PET-OMat-S (machine-learned potential) gives a neutral palladium-on-gallium antisite (Pd_Ga) in Pd₆CuGa in No. 123 (32-atom cell, from the pure elements) a formation energy of 1.58 eV. DFT (LDA) predicts that the (110) surface of cubic BaF2 in Fm-3m (10.9 Å film) has an electron affinity of 1.05 eV.